Calculated properties

Q: What does LDA+U give for Pt substituting for Zn in chalcopyrite ZnSiP2 in I-42d (25% Pt)?
A: The maximum spin magnetic moment on a single atom is 0.023 μ_B.

Q: What does MGGAC give for Ru substituting for Ti in LiNbO3-type MgTiO3 in R3c (1 in 8) (remark: doubtful: differences from other cells or methods may come from unequal k-meshes, smearings or other settings)?
A: The maximum spin magnetic moment on a single atom is 1.513 μ_B.

Q: What does r2SCAN+D3(BJ) give for the (010) surface of La2ZnIrO6 in No. 14 (slab thickness = 8.6 Å)?
A: The maximum spin magnetic moment on a single atom is 0.514 μ_B.

Q: What does r2SCAN+D3(BJ)-ATM give for Hf2WIrO8 in No. 65?
A: The maximum spin magnetic moment on a single atom is 0.543 μ_B.

Q: What does DFT (PBEsol) give for Bi on the Cu site in Cu6MnO8 in No. 139 (1-in-12 replacement) (remark: doubtful: the result may have an error that comes from the set-up or the analysis)?
A: The maximum spin magnetic moment on a single atom is 3.429 μ_B.

Task: estimate the PBEsol+U result for BaGd2O4 in No. 227.
Answer: maximum spin magnetic moment on a single atom 6.847 μ_B

Q: What does MS1 give for Sr2CuSi2O7 in P-421m?
A: The maximum spin magnetic moment on a single atom is 0.737 μ_B.

Q: What does HSE06 hybrid DFT give for Mg4CuO5 in I4/m?
A: The maximum spin magnetic moment on a single atom is 0.771 μ_B.

Q: What does r2SCAN meta-GGA give for the (100) surface of EuZnSbF in P4/nmm (8.5 Å film)?
A: The maximum spin magnetic moment on a single atom is 6.585 μ_B.

Q: What does DFT (PBEsol) give for SrV2O5 in No. 11 (remark: doubtful: it relaxed to a cell whose proportions differ from the given one's by over 8%)?
A: The maximum spin magnetic moment on a single atom is 0.883 μ_B.

Task: estimate the HSE06 hybrid DFT result for Sr3Ru2O7 in Ccce.
Answer: maximum spin magnetic moment on a single atom 1.302 μ_B

Q: What does rMS-RPBEl give for CoS2O6F2 in P-3?
A: The maximum spin magnetic moment on a single atom is 2.731 μ_B.

Task: estimate the r2SCAN meta-GGA result for LiMgFeO3 in No. 5.
Answer: maximum spin magnetic moment on a single atom 3.995 μ_B

Q: What does r2SCAN+rVV10 give for Ra2IrNiO6 in No. 225?
A: The maximum spin magnetic moment on a single atom is 1.755 μ_B.

Q: What does DFT (PBEsol) give for the (100) surface of IrCo5Ni in No. 107 (slab thickness = 5.1 Å) (remark: doubtful: the cells may differ in a second way, such as a distortion that only some of them made, so their differences needn't come from the stated change)?
A: The maximum spin magnetic moment on a single atom is 1.904 μ_B.

Task: estimate the r2SCAN+D3(BJ)-ATM result for an isolated sheet of CuF3.
Answer: maximum spin magnetic moment on a single atom 1.205 μ_B